{"compound": "Sr6AgIn", "space_group": "I4/mmm", "method": "MACE-MPA-0 (machine-learned potential)", "bulk elastic modulus [GPa]": 17}
{"compound": "InSnO3", "space_group": "P-31m", "method": "SevenNet-l3i5 (machine-learned potential)", "bulk elastic modulus [GPa]": 69}
{"compound": "GaO3Sb", "space_group": "Pnma, No. 62", "method": "PET-OMat-S (machine-learned potential)", "bulk elastic modulus [GPa]": 146}
{"compound": "diamond-cubic Ge", "space_group": "Fd-3m", "method": "r2SCAN", "bulk elastic modulus [GPa]": 71, "measured": "bulk modulus = 74.9 GPa (298 K)"}
{"compound": "Ir7In", "space_group": "Fm-3m", "method": "MACE-MPA-0 (machine-learned potential)", "bulk elastic modulus [GPa]": 334}
{"compound": "In2Al5As4P3", "space_group": "R3m", "method": "PET-OMat-S (machine-learned potential)", "bulk elastic modulus [GPa]": 66}
{"compound": "Fe4MnNi3", "space_group": "C2, No. 5", "method": "MEAM (force field)", "bulk elastic modulus [GPa]": 168}
{"compound": "Co4NiRhRu2", "space_group": "P4/mmm, No. 123", "method": "rVV10", "remark": "doubtful", "bulk elastic modulus [GPa]": 220}
{"compound": "Cu2S2SiTe", "space_group": "Imm2, No. 44", "system": "constrained to the Cu2GeS2Te lattice", "method": "PET-OMAD-S (machine-learned potential)", "bulk elastic modulus [GPa]": 63}
{"compound": "Bi2Ca5O2", "space_group": "P4/mmm, No. 123", "method": "PBEsol", "bulk elastic modulus [GPa]": 55}
{"compound": "TiWMn4", "space_group": "P-3m1", "method": "SevenNet-0 (machine-learned potential)", "bulk elastic modulus [GPa]": 247}
{"compound": "Ca2P3Pd2Pt2", "space_group": "I-4m2, No. 119", "method": "PET-MAD-S 1.6 (machine-learned potential)", "bulk elastic modulus [GPa]": 117}